{"compound": "AgTaO3", "space_group": "C2/m", "system": "+1.6% biaxial strain in the (010) plane, other dimensions held", "method": "rev-vdW-DF2", "calculated bandgap energy [eV]": 1.77}
{"compound": "NaAg3ZrSe4", "space_group": "P-43m", "method": "TASK", "calculated bandgap energy [eV]": 2.56}
{"compound": "InGa5P6", "space_group": "P-4m2", "system": "on the lattice of InGa5As6", "method": "LDA", "calculated bandgap energy [eV]": 0.45}
{"compound": "Ta3Ir", "space_group": "Pm-3n", "method": "HSE", "calculated bandgap energy [eV]": 0.00, "expt.": "band gap 0 eV (A15, a metal, no gap)"}